Computed values

r2SCAN gives Pb₂CdHgSn₄Se₈ [P2/m] (remark: doubtful: the cell and its end members may not have kept one structure) a formation energy referenced to the Cccm phases of PbCdSn₂Se₄ and PbHgSn₂Se₄ of -0.962 meV atom⁻¹.